BiCa₃P (Pnma, No. 62), hole-type charge carriers by HSE06 + spin-orbit coupling => 600 K Seebeck coefficient when doped to 1e+18 carriers per cubic centimeter 523 μV K⁻¹, 600 K Seebeck coefficient when doped to 1e+19 carriers per cubic centimeter 330 μV K⁻¹, 600 K Seebeck coefficient when doped to 1e+20 carriers per cubic centimeter 171 μV K⁻¹, 600 K Seebeck coefficient when doped to 1e+21 carriers per cubic centimeter 50 μV K⁻¹
CrO₅Sr₂ (C2/m, No. 12), hole-type charge carriers by r²SCAN + spin-orbit coupling (remark: The undoped crystal's own electrons and holes change the coefficient by 10 μV/K or more up to 10¹⁹ per cm³ at 900 K, and the second set's often at heavier doping and lower temperature too. Those values hang on the gap, and on giving electrons and holes the same relaxation time. r2SCAN usually makes a gap too narrow. HSE06 gives these bands a gap of 2.13 eV) => 600 K Seebeck coefficient when doped to 1e+18 carriers per cubic centimeter 748 μV K⁻¹, 600 K Seebeck coefficient when doped to 1e+19 carriers per cubic centimeter 550 μV K⁻¹, 600 K Seebeck coefficient when doped to 1e+20 carriers per cubic centimeter 352 μV K⁻¹, 600 K Seebeck coefficient when doped to 1e+21 carriers per cubic centimeter 148 μV K⁻¹
B₂BiO₆Y (R3̄, No. 148), hole-type charge carriers by HSE06 + spin-orbit coupling => 600 K Seebeck coefficient when doped to 1e+18 carriers per cubic centimeter 803 μV K⁻¹, 600 K Seebeck coefficient when doped to 1e+19 carriers per cubic centimeter 605 μV K⁻¹, 600 K Seebeck coefficient when doped to 1e+20 carriers per cubic centimeter 406 μV K⁻¹, 600 K Seebeck coefficient when doped to 1e+21 carriers per cubic centimeter 209 μV K⁻¹
NdO₇RbTa₂ (P4/mmm, No. 123), hole-type charge carriers by DFT-HSE06 => 600 K Seebeck coefficient when doped to 1e+18 carriers per cubic centimeter 759 μV K⁻¹, 600 K Seebeck coefficient when doped to 1e+19 carriers per cubic centimeter 561 μV K⁻¹, 600 K Seebeck coefficient when doped to 1e+20 carriers per cubic centimeter 364 μV K⁻¹, 600 K Seebeck coefficient when doped to 1e+21 carriers per cubic centimeter 178 μV K⁻¹
BaTe₃ (P4̄2₁m, No. 113), hole-type charge carriers by HSE06 + spin-orbit coupling => 600 K Seebeck coefficient when doped to 1e+18 carriers per cubic centimeter 747 μV K⁻¹, 600 K Seebeck coefficient when doped to 1e+19 carriers per cubic centimeter 549 μV K⁻¹, 600 K Seebeck coefficient when doped to 1e+20 carriers per cubic centimeter 351 μV K⁻¹, 600 K Seebeck coefficient when doped to 1e+21 carriers per cubic centimeter 161 μV K⁻¹
Br₂NbS₂ (P1̄, No. 2), hole-type charge carriers by HSE06 + spin-orbit coupling => 600 K Seebeck coefficient when doped to 1e+18 carriers per cubic centimeter 732 μV K⁻¹, 600 K Seebeck coefficient when doped to 1e+19 carriers per cubic centimeter 534 μV K⁻¹, 600 K Seebeck coefficient when doped to 1e+20 carriers per cubic centimeter 335 μV K⁻¹, 600 K Seebeck coefficient when doped to 1e+21 carriers per cubic centimeter 136 μV K⁻¹
Cu2ZnGeTe4 (I-42m), holes by r²SCAN + spin-orbit coupling (remark: The undoped crystal's own electrons and holes change the coefficient by 10 μV/K or more up to 10²⁰ per cm³ at 300 K, up to 10²⁰ at 600 K and up to 10²⁰ at 900 K, and the second set's often at heavier doping and lower temperature too. Those values, of which some even have their sign reversed, hang on the overlap, and on giving electrons and holes the same relaxation time. r2SCAN can close a real gap. HSE06 gives these bands a gap of 0.22 eV) => 600 K Seebeck coefficient when doped to 1e+18 carriers per cubic centimeter -7 μV K⁻¹, 600 K Seebeck coefficient when doped to 1e+19 carriers per cubic centimeter -4 μV K⁻¹, 600 K Seebeck coefficient when doped to 1e+20 carriers per cubic centimeter 32 μV K⁻¹, 600 K Seebeck coefficient when doped to 1e+21 carriers per cubic centimeter 66 μV K⁻¹
Ag₂In₂SeTe₃ (C2, No. 5), conduction electrons by r²SCAN + spin-orbit coupling (remark: The undoped crystal's own electrons and holes change the coefficient by 10 μV/K or more up to 10¹⁸ per cm³ at 900 K, and the second set's often at heavier doping and lower temperature too. Those values hang on the gap, and on giving electrons and holes the same relaxation time. r2SCAN usually makes a gap too narrow. HSE06 gives these bands a gap of 0.79 eV) => 600 K Seebeck coefficient when doped to 1e+18 carriers per cubic centimeter -243 μV K⁻¹, 600 K Seebeck coefficient when doped to 1e+19 carriers per cubic centimeter -103 μV K⁻¹
AlAsO₄ (I4̄, No. 82), conduction electrons by HSE06 + spin-orbit coupling => 600 K Seebeck coefficient when doped to 1e+18 carriers per cubic centimeter -504 μV K⁻¹, 600 K Seebeck coefficient when doped to 1e+19 carriers per cubic centimeter -308 μV K⁻¹, 600 K Seebeck coefficient when doped to 1e+20 carriers per cubic centimeter -132 μV K⁻¹
FInMoO₄ (C2/m, No. 12), hole-type charge carriers by r²SCAN + spin-orbit coupling (remark: The holes are so heavy that they may hop rather than move in bands, which the calculation assumes) => 600 K Seebeck coefficient when doped to 1e+18 carriers per cubic centimeter 815 μV K⁻¹, 600 K Seebeck coefficient when doped to 1e+19 carriers per cubic centimeter 617 μV K⁻¹, 600 K Seebeck coefficient when doped to 1e+20 carriers per cubic centimeter 418 μV K⁻¹, 600 K Seebeck coefficient when doped to 1e+21 carriers per cubic centimeter 220 μV K⁻¹
geikielite (MgO₃Ti), conduction electrons by HSE06 + spin-orbit coupling => 600 K Seebeck coefficient when doped to 1e+18 carriers per cubic centimeter -870 μV K⁻¹, 600 K Seebeck coefficient when doped to 1e+19 carriers per cubic centimeter -671 μV K⁻¹, 600 K Seebeck coefficient when doped to 1e+20 carriers per cubic centimeter -473 μV K⁻¹, 600 K Seebeck coefficient when doped to 1e+21 carriers per cubic centimeter -274 μV K⁻¹
AsRhSb (P2₁/c, No. 14), hole-type charge carriers by HSE06 + spin-orbit coupling => 600 K Seebeck coefficient when doped to 1e+18 carriers per cubic centimeter 567 μV K⁻¹, 600 K Seebeck coefficient when doped to 1e+19 carriers per cubic centimeter 454 μV K⁻¹, 600 K Seebeck coefficient when doped to 1e+20 carriers per cubic centimeter 264 μV K⁻¹, 600 K Seebeck coefficient when doped to 1e+21 carriers per cubic centimeter 99 μV K⁻¹
AlIn₃P₄ (P4̄3m, No. 215), hole-type charge carriers by r²SCAN + spin-orbit coupling => 600 K Seebeck coefficient when doped to 1e+18 carriers per cubic centimeter 669 μV K⁻¹, 600 K Seebeck coefficient when doped to 1e+19 carriers per cubic centimeter 472 μV K⁻¹, 600 K Seebeck coefficient when doped to 1e+20 carriers per cubic centimeter 277 μV K⁻¹, 600 K Seebeck coefficient when doped to 1e+21 carriers per cubic centimeter 107 μV K⁻¹
Li2TaNbO6 (R3), holes by r²SCAN + spin-orbit coupling => 600 K Seebeck coefficient when doped to 1e+18 carriers per cubic centimeter 846 μV K⁻¹, 600 K Seebeck coefficient when doped to 1e+19 carriers per cubic centimeter 648 μV K⁻¹, 600 K Seebeck coefficient when doped to 1e+20 carriers per cubic centimeter 451 μV K⁻¹, 600 K Seebeck coefficient when doped to 1e+21 carriers per cubic centimeter 261 μV K⁻¹
β-N₄Si₃ (P6₃/m, No. 176), conduction electrons by r²SCAN + spin-orbit coupling => 600 K Seebeck coefficient when doped to 1e+18 carriers per cubic centimeter -575 μV K⁻¹, 600 K Seebeck coefficient when doped to 1e+19 carriers per cubic centimeter -379 μV K⁻¹, 600 K Seebeck coefficient when doped to 1e+20 carriers per cubic centimeter -205 μV K⁻¹, 600 K Seebeck coefficient when doped to 1e+21 carriers per cubic centimeter -129 μV K⁻¹
In₂STe₂ (I4₁md, No. 109), hole-type charge carriers by HSE06 + spin-orbit coupling => 600 K Seebeck coefficient when doped to 1e+18 carriers per cubic centimeter 620 μV K⁻¹, 600 K Seebeck coefficient when doped to 1e+19 carriers per cubic centimeter 425 μV K⁻¹, 600 K Seebeck coefficient when doped to 1e+20 carriers per cubic centimeter 248 μV K⁻¹, 600 K Seebeck coefficient when doped to 1e+21 carriers per cubic centimeter 99 μV K⁻¹